DFT results

formula & system & method & remark & result \\
\hline
bare ruthenium(0001) & tetrakis(dimethylamido)hafnium adsorbed on a full inhibitor layer of pentanenitrile (bound by BuCN → C5H8N* + ½ H2; 2.5 per nm²), less one molecule per cell,, 1.57 nm² cell & transition-state theory on rev-vdW-DF2//r2SCAN+rVV10 & not checked against measurements; with estimated vibrations & Arrhenius desorption activation energy of the intact molecule at 250 °C 1.68 eV; 150 °C rate constant for desorption as the intact molecule, as log10(k/s⁻¹) 3.5; 250 °C rate constant for desorption as the intact molecule, as log10(k/s⁻¹) 7.4; 350 °C rate constant for desorption as the intact molecule, as log10(k/s⁻¹) 9.9 \\
a-HfO₂ with a surface OH coverage of 6.7 per nm² & HfCl4 adsorbed on a full inhibitor layer of phenylphosphonic acid (bound by PhPO3H2 + OH* → PC6H5O3* + H* + H2O; 3.3 per nm²), less one molecule per cell,, 1.19 nm² cell & transition-state theory on rev-vdW-DF2//r2SCAN+rVV10 & not checked against measurements; one patch of a glass that a learned potential made; with estimated vibrations & Arrhenius desorption activation energy of the intact molecule at 250 °C 1.24 eV; 150 °C rate constant for desorption as the intact molecule, as log10(k/s⁻¹) 3.0; 250 °C rate constant for desorption as the intact molecule, as log10(k/s⁻¹) 5.8; 350 °C rate constant for desorption as the intact molecule, as log10(k/s⁻¹) 7.7 \\
bare molybdenum(110) & tris(tert-butoxy)(hydroxy)silane adsorbed on a full inhibitor layer of aniline (bound by aniline → C6H6N* + ½ H2; 2.6 per nm²), less one molecule per cell,, 1.54 nm² cell & transition-state theory on optB88-vdW//r2SCAN+rVV10 & not checked against measurements; with estimated vibrations & Arrhenius desorption activation energy of the intact molecule at 250 °C 1.47 eV; 150 °C rate constant for desorption as the intact molecule, as log10(k/s⁻¹) 2.2; 250 °C rate constant for desorption as the intact molecule, as log10(k/s⁻¹) 5.5; 350 °C rate constant for desorption as the intact molecule, as log10(k/s⁻¹) 7.8 \\
clean (100) surface of TiN & MoCl5 adsorbed on a full inhibitor layer of diethyl disulfide (bound by Et2S2 → 2 C2H5S*; 2.8 per nm²), 1.78 nm² cell & transition-state theory on r2SCAN+rVV10 & not checked against measurements; its electronic state is in doubt; the adsorbed precursor is ionized, so this holds only at about one per cell; with estimated vibrations & Arrhenius desorption activation energy of the intact molecule at 400 °C 1.43 eV; log10(A_des / s⁻¹) for molecular desorption at 400 °C 16.8; 250 °C rate constant for desorption as the intact molecule, as log10(k/s⁻¹) 3.0; 400 °C rate constant for desorption as the intact molecule, as log10(k/s⁻¹) 6.1; 550 °C rate constant for desorption as the intact molecule, as log10(k/s⁻¹) 8.1 \\